We ran PBEsol ΔSCF on r2SCAN geometries on a gallium-site vacancy in monoclinic indium gallium zinc oxide (P2/m) (Ga and Zn ordered in rows, charge -3, atom: Ga with 5 O at 1.86 to 2.02 Å, 3.0 Å from the defect) (remark: such values missed their lab check, which had only other elements) and found that its Ga 2p binding energy shift with respect to the pristine bulk is -1.35 eV.